Calculated properties

PET-OMat-S (machine-learned potential) run on V₃W₄N₇ (P3m1, trigonal), uniaxial strain ∥ [0001]: -0.8% finished: E_strained − E_unstrained = 1.068 meV/atom, uniaxial stress (tension positive) = -4.614 GPa